TiZn12 (No. 139)
functional: DFT-r2SCAN
average partial charge on titanium by Bader partitioning: 1.25 e
average partial charge on zinc by Bader partitioning: -0.10 e

KTlMnBr4 (P21/m)
functional: r2SCAN+U+rVV10
average partial charge on potassium by Bader partitioning: 0.85 e
average partial charge on thallium by Bader partitioning: 0.72 e
average partial charge on manganese by Bader partitioning: 1.27 e
average partial charge on bromine by Bader partitioning: -0.71 e